{"formula": "EtI adsorbed on Si(100)-(2×1), with one H on each dimer atom", "case": "undissociated, 0.85 molecules/nm²", "xc": "RPBE-D3//r2SCAN+rVV10", "remark": "not checked against measurements", "ΔE_ads (negative means binding) [eV]": -0.30}
{"formula": "oxygen interstitial (O_i) in a-InGaZnO4 quenched at a rate of 270 K/ps", "case": "at a site where it rests at charge 0 as a peroxide ion, with O bonded to Ga at 2.10 Å, In at 2.19 Å, Ga at 2.28 Å, and O bonded to In at 2.22 Å, In at 2.24 Å", "xc": "hybrid DFT (HSE06)", "remark": "a learned potential made the glass; not checked against measurements, and a related check on crystals missed; the RPA puts such levels lower in energy; one site in one model; includes a lasting rearrangement of the glass", "charge-state transition level (0/2-) under the CBM [eV]": 1.16}
{"formula": "non-crystalline Ta2O5 with 4.7 surface OH groups per square nanometer", "case": "reaction O-H* + MoO2Cl2 → O-MoOCl2(OH)*, 10 Pa gas pressure, 1.27 nm² cell", "xc": "transition-state theory on HSE06-D3(BJ)//r2SCAN+rVV10", "remark": "r2SCAN+rVV10 missed its lab check on sticking probabilities; a lower path may exist; a proton moves first, over the path's highest saddle; includes a surface proton's move; one patch of a glass that a learned potential made; other bonds change too; the product can fall back, so it assumes a further step that takes 1 s; the slab has a lower form", "base-10 logarithm of the per-site net rate in s⁻¹ at 150 °C, assuming no competing reactions": 0.9, "base-10 logarithm of the per-site net rate in s⁻¹ at 250 °C, assuming no competing reactions": 0.8, "base-10 logarithm of the per-site net rate in s⁻¹ at 350 °C, assuming no competing reactions": 0.7, "base-10 logarithm of the per-site net rate in s⁻¹ at 450 °C, assuming no competing reactions": -0.8}
{"formula": "non-crystalline HfO2 carrying 6.7 OH per nm² of surface", "case": "Hf atom (in C11H24HfN3; bonded to 3 N and 5 C, and to 2 O of the surface) of reacted HfCp(NMe2)3 (split into C9H17HfN2 (on O) and C2H7N (with H from the slab, with no bond to the surface)), surface coverage 0.84 nm⁻²", "xc": "PBEsol ΔSCF on r2SCAN+rVV10 geometries", "remark": "its lab check passed, but had no case like this; one small patch, and a learned potential made the glass; other products may be lower; less sure for a transition metal in a compound", "hafnium 4f7/2 core-electron binding energy shift (ΔCEBE) from the same level in the substrate [eV]": -0.59}